Q: What does HSE06 hybrid DFT give for BaLaNO (Pca21)?
A: The calculated bandgap is 2.03 eV.

Task: estimate the r2SCAN meta-GGA result for Ti6GeSi2 (P-62m).
Answer: unit-cell parameter a 6.901 angstrom, lattice parameter c 3.459 angstrom, density 4.842 g/cm3, ⟨dNN⟩ 2.594 angstrom and minimum nearest-neighbour distance 2.512 angstrom

Task: estimate the TPSS result for a neutral Pb monovacancy (VPb) (site 2 of 2) in Pb3Zr2TiO9 (Amm2) (30-site supercell, all Δμ = 0 relative to the elemental phases) (remark: doubtful: it includes the strain energy of another functional's geometry).
Answer: defect formation energy 4.54 eV

Q: What does r2SCAN meta-GGA give for a (100)-oriented CoNi5 surface (Cmmm) (10.4-Å-thick slab)?
A: The D(E) averaged from about 0.2 eV below to about 0.2 eV above EF is 0.985 states/eV per atom, the spin polarisation of the electronic states near the Fermi level is -76.24 % and the largest single-site spin moment (m_max) is 2.129 μ_B.

Task: estimate the r2SCAN meta-GGA result for a (100)-oriented Cu5Ge surface (Cmmm) (7.3-Å-thick slab).
Answer: ⟨dNN⟩ 2.480 angstrom, geometric slab thickness excluding atomic radii 5.646 angstrom and minimum nearest-neighbour distance 2.438 angstrom

Q: What does HSE06 hybrid DFT give for a neutral Be vacancy (10-fold site) in Be12Mo (I4/mmm) (52-atom cell, Mo-rich) (remark: doubtful: it includes the strain energy of another functional's geometry)?
A: The defect formation energy is 1.60 eV.

Q: What does HSE06 hybrid DFT give for a (010) slab of V3W3Cr2 (thickness ≈ 8 Å, indexed as {110} in the underlying tetragonal cell, Ta substituted for the outermost V)?
A: The calculated bandgap is 0.00 eV.

Task: estimate the MGGAC result for a neutral H interstitial (H_{i}) in TiMo3Se8 (P-6m2) (36 atoms per supercell).
Answer: D(E) averaged from about 0.4 eV below to about 0.4 eV above EF 0.197 states/eV per atom

Task: estimate the N12 result for Hf3Te2 (I4/mmm).
Answer: D(E) averaged from about 0.4 eV below to about 0.4 eV above EF 0.576 states/eV per atom

Q: What does r2SCAN meta-GGA give for a neutral N monovacancy (VN) (next to 1 Hf and 5 Ti) in Ti3HfCN3 (Amm2) (32 atoms per supercell)?
A: The mean radial displacement of the defect's first coordination shell (positive outward) is 0.101 angstrom and the largest host-atom relaxation distance is 0.138 angstrom.

Task: estimate the HISS result for MgCd6Se6Te (R3m).
Answer: calculated max. energy gap near EF 1.751 eV and calculated gap between the highest occupied and lowest unoccupied levels 1.751 eV

Q: What does PET-OMat-S (machine-learned potential) give for Mg8Cu5AuGe2 (C2/m)?
A: The average volume per atom is 16.7 A^3/atom.

Q: What does r2SCAN meta-GGA give for a Pt dopant on a Co site (PtCo) (site 2 of 3) in Ti6Co5Cu (Immm) (1-in-10 replacement)?
A: The substitution energy is -1.13 eV.

Q: What does HISS give for TiWPt2Si4 (P4/mmm)?
A: The D(E) averaged from about 0.4 eV below to about 0.4 eV above EF is 0.340 states/eV per atom.

Task: estimate the HSE06 hybrid DFT result for CaCu2Zn3 (P6/mmm).
Answer: D(E) averaged from about 0.4 eV below to about 0.4 eV above EF 0.379 states/eV per atom

Task: estimate the r2SCAN meta-GGA result for a neutral S interstitial in RbAlS2 (C2) (32-atom cell, from the pure elements) (remark: doubtful: it includes the strain energy of another functional's geometry).
Answer: defect formation energy 0.08 eV

Q: What does GGA-PBEsol give for a (100) film of LaRhSb2 (about 13 Å thick (on the ordered crystal's own axes), with Ce for the outermost La)?
A: The net spin moment is 0.05 μ_B/atom.

Task: estimate the r2SCAN+SOC result for a neutral La monovacancy (VLa) (12-fold site) in La2Zn2Al3 (P21/m) (28 atoms per supercell).
Answer: D(E) averaged from about 0.4 eV below to about 0.4 eV above EF 0.594 states/eV per atom

Q: What does MACE-MPA-0 (machine-learned potential) give for a neutral Ga monovacancy (VGa) (site 3 of 3) in Y2IrPd3Ga4 (P-4m2) (30-site supercell, all Δμ = 0 relative to the elemental phases)?
A: The defect formation energy is 1.34 eV.

Task: estimate the r2SCAN meta-GGA result for an Ir dopant on a Ca site (Ir_{Ca}) (site 1 of 2) in Ca3V2O8 (C2/m) (1-in-12 replacement) (remark: doubtful: the cell's symmetry or starting geometry may have kept it from a lower structure).
Answer: substitution energy 8.67 eV

Q: What does PET-OMat-S (machine-learned potential) give for an In dopant on a Pd site (InPd) (site 1 of 4) in Pd9CuSn2 (P4/mmm) (1-in-18 replacement)?
A: The substitution energy is -1.62 eV.

Q: What does GGA-PBEsol give for the (100) surface of Sc2Te3 (Fddd) (8.1 Å film)?
A: The surface energy per unit area is 0.73 J/m^2.

Q: What does r2SCAN meta-GGA give for a (10-10)-oriented PbCdSe2 surface (P63mc) (11.0-Å-thick slab)?
A: The ⟨dNN⟩ is 2.709 angstrom, the geometric slab thickness excluding atomic radii is 11.90 angstrom and the minimum nearest-neighbour distance is 2.542 angstrom.

Q: What does optB88-vdW give for a (010)-oriented anti-PbCl2-type Rb2Te surface (11.0-Å-thick slab)?
A: The electron affinity χ is 2.05 eV.
In the lab, Rb2Te (phase not stated) shows an electron affinity of 0.5 eV.